Computed values

## rutile TiO$_2$, clean (110) surface, ordered monolayer of the carboxylic acid C12H25NO2 (R-COOH → RCOO* + H*, R = 11-aminoundecyl, H* on a surface anion)
optB88-vdW on rev-vdW-DF2 geometries results
remark: not checked against measurements; sensitive to the slab's thickness; a small difference, which magnifies errors; at one density or more, protons moved, so the layer isn't quite the equation's product
reaction energy per additional molecule as coverage goes from 2.61 to 3.49 nm⁻² (negative if favourable): -3.1 eV